Calculated properties

Q: What does r²SCAN give for B substituting for C (site 2 of 7) in SnSi6C7 (R3m) (14.3% B)?
A: The calculated highest occupied to lowest unoccupied eigenvalue gap is 0.000 eV.

Task: estimate the PBE0 result for Te incorporated on the I sublattice (next to 2 Cd) in CdHgI₄ (No. 115) (1/16 substitution).
Answer: calculated highest occupied to lowest unoccupied eigenvalue gap 1.872 eV, total magnetic moment per cell 1 μB and largest single-site spin moment (m_max) 0.472 μB

Q: What does LDA give for S substituting for As in PtAs2 (Pa-3) (12.5% S)?
A: The calculated highest occupied to lowest unoccupied eigenvalue gap is 0.000 eV.

Q: What does GFN1-xTB (tight binding) give for AlGe₁₀Si (No. 1) (small pair separation)?
A: The calculated highest occupied to lowest unoccupied eigenvalue gap is 0.000 eV.